{"compound": "a-InGaZnO4 at a low density of 5.53 g/cm³", "system": "O atom (bonded to 1 In, 1 Ga and 1 Zn; 3.09 Å from the defect) at an O vacancy holding one H (charge -1; as H on metal; the missing O was bonded to 1 Ga and 3 Zn; nearest metals Zn at 2.0 Å, Ga at 2.2 Å, Zn at 2.5 Å, Zn at 2.5 Å and Zn at 2.7 Å)", "method": "r²SCAN", "remark": "such values missed their lab check; a learned potential made the glass; it may ionize in a larger cell; metals trap two of the electrons, and in HSE06 such forms are almost never as stable as charge +1", "¹⁷O quadrupole coupling C_Q (eQV_zz/h) [MHz]": 4.96, "EFG asymmetry parameter η": 0.54}
{"compound": "amorphous oxide with a metal composition of In:Ga:Zn = 3:1:1", "system": "O atom (bonded to 3 In and 1 Zn; 2.81 Å from the defect) at an O vacancy holding one H (charge +1; as H on metal; the missing O was bonded to 2 In and 2 Zn; nearest metals Zn at 2.0 Å, In at 2.1 Å, In at 2.4 Å, Zn at 2.6 Å and Zn at 3.1 Å)", "method": "HSE06 on r²SCAN geometries", "remark": "such values missed their lab check; a learned potential made the glass", "¹⁷O quadrupole coupling C_Q (eQV_zz/h) [MHz]": 2.46}